{"formula": "F8 Li2 Mn3", "sg": "P-1", "xc": "r²SCAN+U", "electron mass (at 12° from [111]) [m_e]": 0.57, "electron mass (at 16° from the normal to the ab plane) [m_e]": 0.58, "electron mass (at 15° from [1−10]) [m_e]": 0.60}
{"formula": "Be1 Mn1 Se2", "sg": "I-42d", "xc": "DFT (r2SCAN)", "electron mass (in the ab plane) [m_e]": 3.4, "electron mass (along c) [m_e]": 6.8}
{"formula": "Ag1 S4 Y1 Zr1", "sg": "Imma", "xc": "DFT (r2SCAN)", "electron mass (along b) [m_e]": 0.35, "electron mass (along a) [m_e]": 0.38, "electron mass (along c) [m_e]": 0.78}
{"formula": "langasite-type La3Ga5HfO14", "xc": "DFT (r2SCAN)", "electron mass (in the ab plane) [m_e]": 0.48, "electron mass (along c) [m_e]": 0.39}
{"formula": "Cs2 Fe1 H6 Na1", "sg": "P-3m1", "xc": "DFT (r2SCAN)", "electron mass (in the ab plane) [m_e]": 4.4, "electron mass (along c) [m_e]": 30}
{"formula": "C12H18O2S", "sg": "P-1", "xc": "r²SCAN+rVV10", "electron mass (at 8° from c) [m_e]": 3.3, "electron mass (at 6° from b) [m_e]": 6.5, "electron mass (at 7° from the normal to the bc plane) [m_e]": 23}
{"formula": "Co2 Mn3 O24 P6 Ti1", "sg": "P1", "xc": "r²SCAN+U", "electron mass (along [110]) [m_e]": 0.81, "electron mass (along [1−10]) [m_e]": 0.96}
{"formula": "Rb2Ba(CO3)2", "sg": "R-3m", "xc": "DFT (r2SCAN)", "electron mass (in the ab plane) [m_e]": 0.62, "electron mass (along c) [m_e]": 1.2}